[r2SCAN] ZnSnSbBi (R3m): lattice parameter along the a axis = 4.549 Å, unit-cell parameter c = 22.14 Å, mass density = 6.463 g/cm³, average nearest-neighbor distance = 2.743 Å
[MACE-MPA-0 (machine-learned potential)] TiPd2 (I4/mmm): formation energy = -0.63 eV atom⁻¹
[PBEsol] monoclinic GaCsSe2 (No. 5): transverse sound velocity vt of the polycrystalline aggregate = 1.073 km s⁻¹, Debye temperature from elastic constants = 106.8 K
[PET-MAD-S 1.6 (machine-learned potential)] monoclinic BiYNa2Te3Se (No. 6), (010) biaxial strain, ε = -1%: volume = 30.5 Å^3/atom